When TcBr4 (Pbca) is calculated with r2SCAN+rVV10, the mean Bader basin volume (Tc) is 14.0 Å³ and the mean Bader basin volume (Br) is 32.4 Å³.
When RbLiTcBr6 (P-31c) is calculated with r2SCAN+rVV10, the mean Bader basin volume (Rb) is 29.2 Å³, the mean Bader basin volume (Li) is 3.7 Å³, the mean Bader basin volume (Tc) is 13.9 Å³ and the mean Bader basin volume (Br) is 37.8 Å³.
We ran r2SCAN meta-GGA on the Ta-V-W compound Ta2VW5 (I4/mmm, tetragonal) and found that its mean Bader basin volume (Ta) is 14.2 Å³, its mean Bader basin volume (V) is 10.6 Å³ and its mean Bader basin volume (W) is 17.8 Å³.
When the La-Al-Sn compound LaAlSn2 (P4/mmm, tetragonal) is calculated with r2SCAN meta-GGA, the mean Bader basin volume (La) is 22.7 Å³, the mean Bader basin volume (Al) is 22.3 Å³ and the mean Bader basin volume (Sn) is 29.1 Å³.
We ran r2SCAN+rVV10 on the barium promethium silver telluride BaPmAgTe3 (Cmcm, orthorhombic) and found that its mean Bader basin volume (Ag) is 22.5 Å³, its mean Bader basin volume (Ba) is 28.5 Å³, its mean Bader basin volume (Pm) is 20.4 Å³ and its mean Bader basin volume (Te) is 42.1 Å³.
When the silver lead chloride Ag2PbCl4 (C2/m, monoclinic) is calculated with r2SCAN+rVV10, the mean Bader basin volume (Ag) is 21.2 Å³, the mean Bader basin volume (Pb) is 24.3 Å³ and the mean Bader basin volume (Cl) is 29.5 Å³.
We ran r2SCAN meta-GGA on BaAu6Si2 (P4/mmm) and found that its mean Bader basin volume (Ba) is 27.6 Å³, its mean Bader basin volume (Au) is 26.4 Å³ and its mean Bader basin volume (Si) is 11.5 Å³.
We ran r2SCAN meta-GGA on the titanium germanide TiGe (Cmcm, orthorhombic) and found that its mean Bader basin volume (Ti) is 11.1 Å³ and its mean Bader basin volume (Ge) is 20.8 Å³.
We ran r2SCAN meta-GGA on the Nd-Cu-Al compound NdCu9Al2 (I41/amd, tetragonal) and found that its mean Bader basin volume (Nd) is 19.0 Å³, its mean Bader basin volume (Cu) is 14.7 Å³ and its mean Bader basin volume (Al) is 7.5 Å³.
When the La-Fe-Al compound LaFe6Al6 (Immm, orthorhombic) is calculated with r2SCAN meta-GGA, the mean Bader basin volume (La) is 19.9 Å³, the mean Bader basin volume (Fe) is 16.5 Å³ and the mean Bader basin volume (Al) is 12.2 Å³.
We ran r2SCAN meta-GGA on the Mg-Ti-Au compound MgTiAu6 (C2/m, monoclinic) and found that its mean Bader basin volume (Mg) is 5.6 Å³, its mean Bader basin volume (Ti) is 10.1 Å³ and its mean Bader basin volume (Au) is 20.2 Å³.
When the sodium palladium fluoride NaPdF3 (P21/m, monoclinic) is calculated with r2SCAN meta-GGA, the mean Bader basin volume (Na) is 8.6 Å³, the mean Bader basin volume (Pd) is 16.7 Å³ and the mean Bader basin volume (F) is 14.5 Å³.
We ran r2SCAN meta-GGA on the Co-Ir-Ga compound Co2IrGa3 (P4/mmm, tetragonal) and found that its mean Bader basin volume (Co) is 12.0 Å³, its mean Bader basin volume (Ir) is 17.8 Å³ and its mean Bader basin volume (Ga) is 10.9 Å³.
We ran r2SCAN meta-GGA on HfPt5As (P4/mmm) and found that its mean Bader basin volume (Hf) is 11.3 Å³, its mean Bader basin volume (Pt) is 18.2 Å³ and its mean Bader basin volume (As) is 13.6 Å³.
We ran r2SCAN meta-GGA on the Y-Hf-Pt compound Y2HfPt9 (P4/mmm, tetragonal) and found that its mean Bader basin volume (Y) is 12.2 Å³, its mean Bader basin volume (Hf) is 11.3 Å³ and its mean Bader basin volume (Pt) is 18.5 Å³.
When Ta4Hf2C3As3 (C2/c, monoclinic) is calculated with r2SCAN meta-GGA, the mean Bader basin volume (Hf) is 12.0 Å³, the mean Bader basin volume (Ta) is 12.8 Å³, the mean Bader basin volume (C) is 12.6 Å³ and the mean Bader basin volume (As) is 20.8 Å³.